Simulation summary

The reaction O-H* + GaCl3 → O-GaCl2* + HCl at a full inhibitor layer of aniline (bound by aniline + OH* → C6H6N* + H2O; 4.2 per nm²) on amorphous HfO2 with 6.7 OH per nm² (1.19 nm² cell, gas at 10 Pa) was studied in transition-state theory on rev-vdW-DF2//r2SCAN+rVV10 (remark: not checked against measurements; one patch of a glass that a learned potential made; with estimated vibrations), where its log10 of the net rate per site in s⁻¹, ignoring competing reactions (150 °C) equals -9.9, its log10 of the net rate per site in s⁻¹, ignoring competing reactions (250 °C) equals -8.2 and its log10 of the net rate per site in s⁻¹, ignoring competing reactions (350 °C) equals -7.0. The reaction [C2H5O]* + MoF6 → F* + [C2H5O]MoF5 at a full inhibitor layer of ethanol (bound by EtOH + OH* → C2H5O* + H2O; 5.4 per nm²) on a-Al₂O₃ slab with 7.2 surface OH per nm² (at a gas pressure of 10 Pa, in a 1.11 nm² simulation cell) was studied in transition-state theory on rev-vdW-DF2//r2SCAN+rVV10 (remark: not checked against measurements; a higher saddle may lie on the way; from a constrained structure, not a true saddle; one patch of a glass that a learned potential made; the slab has a lower form; with estimated vibrations), where its log10 of the net rate per site in s⁻¹, ignoring competing reactions (250 °C) equals -0.3, its log10 of the net rate per site in s⁻¹, ignoring competing reactions (400 °C) equals -0.5 and its log10 of the net rate per site in s⁻¹, ignoring competing reactions (550 °C) equals -0.6. Within transition-state theory on r2SCAN+rVV10 (no better than guessing on published processes), the initial uptake of MoF6 with no inhibitor on bare Mo(110) versus β-Si3N4(0001) with 6.0 Si-H and 6.0 NH per nm² (p_precursor = 10 Pa) (remark: this method missed its lab check on sticking probabilities; first steps on ideal surfaces, not a film's selectivity; this approach missed its lab check on selectivity; uptake on H-terminated Si3N4 is rough; uptake on Mo(110) may be too high) is found to have a log10 of the uptake rate on Mo(110) over that on H-terminated Si3N4 (250 °C) of 0.0. The reaction O-H* + MoCl5 → O-MoCl4* + HCl at a full inhibitor layer of butanal (bound by butanal + H* → C4H9O*; 3.0 per nm²), less one molecule per cell, on monoclinic ZrO₂(1̄11), hydroxylated (4.5 bridging OH per nm²) (at a gas pressure of 10 Pa, in a 1.33 nm² simulation cell) was studied in transition-state theory on r2SCAN+rVV10 (remark: not checked against measurements; with estimated vibrations), where its log10 of the net rate per site in s⁻¹, ignoring competing reactions (250 °C) equals 4.1, its log10 of the net rate per site in s⁻¹, ignoring competing reactions (400 °C) equals 4.1 and its log10 of the net rate per site in s⁻¹, ignoring competing reactions (550 °C) equals 4.0. Within transition-state theory on HSE06-D3(BJ)//r2SCAN+rVV10, the reaction O-H* + MoCl5 → O-MoCl4* + HCl at a full inhibitor layer of phenol (bound by phenol + OH* → C6H5O* + H2O; 4.1 per nm²), less one molecule per cell, on a-SiO₂ slab with 4.1 surface OH per nm² (at a gas pressure of 10 Pa, in a 1.45 nm² simulation cell) (remark: not checked against measurements; one patch of a glass that a learned potential made; the slab has a lower form; with estimated vibrations) is found to have a log10 of the net rate per site in s⁻¹, ignoring competing reactions (250 °C) of -17.1, a log10 of the net rate per site in s⁻¹, ignoring competing reactions (400 °C) of -13.4 and a log10 of the net rate per site in s⁻¹, ignoring competing reactions (550 °C) of -11.0. The reaction [C6H6N]* + CoCp2 → C5H5* + [C6H6N]Co(C5H5)* (CoCp2 = bis(cyclopentadienyl)cobalt) at a full inhibitor layer of aniline (bound by aniline → C6H6N* + ½ H2; 1.9 per nm²) on clean (0001) surface of ruthenium (cell footprint 1.57 nm²) was studied in optB88-vdW//r2SCAN+rVV10 (remark: not checked against measurements), where its transition-state energy (relative to the separated reactants) equals -0.35 eV, its activation barrier (from the adsorbed state) equals 0.78 eV and its reaction energy (from the separated reactants to the adsorbed products) equals -0.80 eV. The reaction RuO4 → RuO3* + O* at a full inhibitor layer of 1-hexyne (bound by BuCCH → C6H9* + ½ H2; 5.6 per nm²) on clean TiN (100) facet (at a gas pressure of 10 Pa, in a 1.78 nm² simulation cell) was studied in transition-state theory on r2SCAN+rVV10 (remark: not checked against measurements; a surface atom is drawn up, over an unknown barrier; from a constrained structure, not a true saddle; its electronic state is in doubt; the adsorbed precursor is ionized, so this holds only at about one per cell; the inhibitors move aside, over an unknown barrier; the top may be a constrained point on the way into the layer; the top of the way in, as none of the reaction's own was located; with estimated vibrations), where its log10 of the prefactor of the reaction from the adsorbed state in s⁻¹ (250 °C) equals 12.1 and its log10 of the rate constant of the reaction from the adsorbed state in s⁻¹ (250 °C) equals 10.2. The reaction Mo(MeCp)(CO)(NO)* + H2 → Mo(MeCp)(CO)(NO)(H2) (which leaves the surface) on AlN(0001), with NH2 on three in four of the top Al atoms and NH3 on the rest, carrying the product of Mo(MeCp)(CO)2(NO) → Mo(MeCp)(CO)(NO)* + CO (at a gas pressure of 10 Pa, in a 1.00 nm² simulation cell) was studied in transition-state theory on optB88-vdW//r2SCAN+rVV10 (remark: not checked against measurements; the polar slab has an unscreened field), where its Arrhenius activation energy of the reaction from the adsorbed state (250 °C) equals 0.88 eV, its log10 of the rate constant of the reaction from the adsorbed state in s⁻¹ (250 °C) equals 2.7, its log10 of the reverse rate constant in s⁻¹ (250 °C) equals 5.8, its Arrhenius activation energy of desorption of the gaseous product (250 °C) equals 0.62 eV, its log10 of the rate constant of desorption of the gaseous product in s⁻¹ (250 °C) equals 11.2 and its log10 of the reaction probability per collision (250 °C) equals -9.2. Within r2SCAN+rVV10, the reaction [C4H9S]* + Ru(EtCp)2 → EtCp* + [C4H9S]Ru(EtCp) (Ru(EtCp)2 = bis(ethylcyclopentadienyl)ruthenium) at a full inhibitor layer of butanethiol (bound by BuSH + OH* → C4H9S* + H2O; 5.5 per nm²), less one molecule per cell, on hydroxylated wurtzite ZnO(0001) (5.6 bridging OH/nm²) (cell footprint 1.44 nm²) (remark: not checked against measurements; from a constrained structure, not a true saddle; the polar slab has an unscreened field) is found to have a transition-state energy (relative to the separated reactants) of 4.83 eV and an activation barrier (from the adsorbed state) of 5.42 eV. Within transition-state theory on rev-vdW-DF2//r2SCAN+rVV10, the reaction Ru(tmm)(CO)3 → Ru(tmm)(CO)2* + CO (Ru(tmm)(CO)3 = tricarbonyl(trimethylenemethane)ruthenium) at a full inhibitor layer of pinacolborane (bound by HBpin + H* → BC6H12O2* + H2; 1.7 per nm²) on amorphous Si₃N₄, surface groups: 4.3 NH₂/nm² + 4.3 NH/nm² (at a gas pressure of 10 Pa, in a 1.16 nm² simulation cell) (remark: not checked against measurements; a spectator ligand has slipped on or left its metal; from a constrained structure, not a true saddle; its edge-sharing tetrahedra may be unusually reactive; one patch of a glass that a learned potential made; the constraint may raise the top; the slab has a lower form; with estimated vibrations) is found to have a log10 of the net rate per site in s⁻¹, ignoring competing reactions (150 °C) of -32.8, a log10 of the net rate per site in s⁻¹, ignoring competing reactions (250 °C) of -26.6 and a log10 of the net rate per site in s⁻¹, ignoring competing reactions (350 °C) of -22.3. Within r2SCAN+rVV10, (cyclopentadienyl)trimethoxohafnium adsorbed on uncovered cubic TaN(100) in a distorted form (cell footprint 1.54 nm²) (remark: not checked against measurements; a structure isn't fully relaxed; the ideal slab's distortion is peculiar to this cell) is found to have a molecular adsorption energy (negative if bound) of -4.58 eV. Within rev-vdW-DF2//r2SCAN+rVV10, the reaction [O]* + MoF6 → F* + [O]MoF5* at a full inhibitor layer of acetic acid (bound by AcOH → C2H3O* + O* + ½ H2; 3.9 per nm²) on clean (110) surface of molybdenum (cell footprint 1.54 nm²) (remark: not checked against measurements; other bonds change too; what leaves is a radical) is found to have a reaction energy (from the separated reactants to the separated products) of 3.80 eV. The reaction [C4H9S]* + HfI4 → I* + [C4H9S]HfI3 at a full inhibitor layer of butanethiol (bound by BuSH → C4H9S* + ½ H2; 6.1 per nm²), less one molecule per cell, on clean (111) surface of copper (at a gas pressure of 10 Pa, in a 1.48 nm² simulation cell) was studied in transition-state theory on rev-vdW-DF2//r2SCAN+rVV10 (remark: not checked against measurements; from a constrained structure, not a true saddle; with estimated vibrations), where its log10 of the rate constant of the reaction from the adsorbed state in s⁻¹ (250 °C) equals -3.1 and its log10 of the reaction probability per collision (250 °C) equals -16.6. The reaction Ru(EtCp)2 → Ru(EtCp)* + EtCp* (Ru(EtCp)2 = bis(ethylcyclopentadienyl)ruthenium) at a full inhibitor layer of butanethiol (bound by BuSH → C4H9S* + ½ H2; 6.1 per nm²), less one molecule per cell, on clean (110) surface of tungsten (at a gas pressure of 10 Pa, in a 1.48 nm² simulation cell) was studied in transition-state theory on optB88-vdW//r2SCAN+rVV10 (remark: not checked against measurements; a structure isn't fully relaxed; from a constrained structure, not a true saddle; the final products' energy is unknown; the reference layer relaxed to a lower form; with estimated vibrations), where its log10 of the net rate per site in s⁻¹, ignoring competing reactions (150 °C) equals -52.5, its log10 of the net rate per site in s⁻¹, ignoring competing reactions (250 °C) equals -42.8 and its log10 of the net rate per site in s⁻¹, ignoring competing reactions (350 °C) equals -36.2. The initial uptake of (cyclopentadienyl)tris(dimethylamido)zirconium with no inhibitor on adsorbate-free TiN(100) versus a-Si₃N₄ with coverages of 4.3 NH₂ nm⁻² and 4.3 NH nm⁻² (p_precursor = 10 Pa) was studied in transition-state theory on rev-vdW-DF2//r2SCAN+rVV10 (no better than guessing on published processes) (remark: this method missed its lab check on sticking probabilities; first steps on ideal surfaces, not a film's selectivity; one patch of a glass that a learned potential made; the slab has a lower form; this approach missed its lab check on selectivity; uptake on TiN(100) may be too high), where its log10 of the uptake rate on TiN(100) over that on Si3N4 (150 °C) equals 3.4 and its log10 of the uptake rate on TiN(100) over that on Si3N4 (250 °C) equals 3.2. The reaction Ge2H6 → GeH2(GeH3)* + H* (opening one of the surface's Si-Si bonds) on Si(110) covered by a monolayer of hydrogen (one atom bound to each uppermost Si) (at a gas pressure of 10 Pa, in a 1.25 nm² simulation cell) was studied in transition-state theory on r2SCAN+rVV10 (remark: this method missed its lab check on sticking probabilities; a higher saddle may lie on the way; other bonds change too; the product can fall back, so it assumes a further step that takes 1 s), where its log10 of the net rate per site in s⁻¹, ignoring competing reactions (150 °C) equals -25.2, its log10 of the net rate per site in s⁻¹, ignoring competing reactions (250 °C) equals -20.3, its log10 of the net rate per site in s⁻¹, ignoring competing reactions (350 °C) equals -18.2 and its log10 of the net rate per site in s⁻¹, ignoring competing reactions (450 °C) equals -17.3. The reaction Ru(EtCp)2 → C14H17Ru* + H* (by C-H scission, and then H2O leaves to the gas; Ru(EtCp)2 = bis(ethylcyclopentadienyl)ruthenium) at a full inhibitor layer of butanethiol (bound by BuSH + OH* → C4H9S* + H2O; 4.1 per nm²), less one molecule per cell, on amorphous MoO3 with 4.1 OH per nm² (a model of molybdenum's native oxide) (1.46 nm² cell) was studied in optB88-vdW//r2SCAN+rVV10 (remark: not checked against measurements; one patch of a glass that a learned potential made), where its transition-state energy (relative to the separated reactants) equals 0.67 eV, its activation barrier (from the adsorbed state) equals 2.05 eV, its shift of the transition-state energy by the inhibitor (inhibited less uninhibited surface, each at its best site) equals 0.79 eV, its reaction energy (from the separated reactants to the adsorbed products) equals -0.27 eV and its reaction energy (from the separated reactants to the separated products) equals 1.27 eV. The reaction Si-H* + HfCp(NMe2)3 → Si-NMe2* + HfH(C5H5)(NMe2)2 (HfCp(NMe2)3 = (cyclopentadienyl)tris(dimethylamido)hafnium) on (0001) face of 4H-SiC with a single hydrogen atom on every outermost silicon (at a gas pressure of 10 Pa, in a 0.98 nm² simulation cell) was studied in transition-state theory on ωB97M-V//r2SCAN+rVV10 (remark: r2SCAN+rVV10 missed its lab check on sticking probabilities; on the hexagonally stacked one of this polytype's two terraces; with estimated vibrations), where its log10 of the net rate per site in s⁻¹, ignoring competing reactions (150 °C) equals -27.8, its log10 of the net rate per site in s⁻¹, ignoring competing reactions (250 °C) equals -23.4, its log10 of the net rate per site in s⁻¹, ignoring competing reactions (350 °C) equals -20.3 and its log10 of the net rate per site in s⁻¹, ignoring competing reactions (450 °C) equals -18.0. Within HSE06-D3(BJ)//r2SCAN+rVV10, H2 adsorbed on a full inhibitor layer of 3-hexyne (bound by hexyne + H* → C6H11*; 2.7 per nm²) on native oxide of tungsten, modeled as amorphous WO₃ with 4.1 OH per nm² (cell footprint 1.46 nm²) (remark: r2SCAN+rVV10 missed its lab check on layers' densities and losses; one patch of a glass that a learned potential made) is found to have a molecular adsorption energy (negative if bound) of -0.04 eV. Within rev-vdW-DF2//r2SCAN+rVV10, the reaction [C2H3O2]* + Hf(NMe2)4 → NMe2* + [C2H3O2]Hf(NMe2)3* (Hf(NMe2)4 = tetrakis(dimethylamido)hafnium) at a full inhibitor layer of acetic acid (bound by AcOH → C2H3O2* + ½ H2; 7.2 per nm²), less one molecule per cell, on clean (111) surface of platinum (cell footprint 1.67 nm²) (remark: not checked against measurements; from a constrained structure, not a true saddle) is found to have a transition-state energy (relative to the separated reactants) of 2.62 eV and an activation barrier (from the adsorbed state) of 3.74 eV. Within optB88-vdW//r2SCAN+rVV10, the reaction RuCpEt(CO)2 → Ru(C5H5)(CO)2* + Et* (RuCpEt(CO)2 = dicarbonyl(cyclopentadienyl)(ethyl)ruthenium) on non-crystalline RuO₂ skin on Ru(0001) carrying 3.8 OH groups per nm² (native oxide of ruthenium, modelled) (cell footprint 1.57 nm²) (remark: not checked against measurements; its electronic state is in doubt; one patch of a glass that a learned potential made) is found to have a reaction energy (from the separated reactants to the adsorbed products, with the surface annealed) of -0.39 eV. Within r2SCAN+rVV10, the reaction MoOCl3* + H2 → MoHCl3(OH)* on O-MoOCl₃*-bearing amorphous TiO₂ surface with 4.1 OH per nm², made by O-H* + MoOCl₄ → O-MoOCl₃* + HCl (cell footprint 1.46 nm²) (remark: one patch of a glass that a learned potential made) is found to have a length of the new H-O bond in the product of 0.97 Å and a length of the new Mo-H bond in the product of 1.67 Å.